Simulation summary

CaF2 in Fm-3m; r²SCAN (remark: a coarse k-mesh leaves it low); dielectric constant ε(∞): 2.2; vs experiment: electronic permittivity = 2.05